First-principles data

Formula	System	Functional	Remark	Binding energy E_b of the cobalt 2p3/2 level with respect to the Fermi energy after calibration to one experimental line [eV]
pristine Co(0001)	surface Co atom (bonded to 9 Co, and to C of the adsorbate; level with the adsorbate-free surface's top heavy atom; one of 5 alike) beside reacted Pt(MeCp)Me3 (split into C7H10Pt (on Co) and 2 × CH3 (on Co)), adsorption density 1.19 nm⁻²	r2SCAN ΔSCF on r2SCAN+rVV10 geometries	its lab check passed, but had no case like this; its calibration, in a metal, may not carry over; other products may be lower; about the mean of a spin-split line	778.34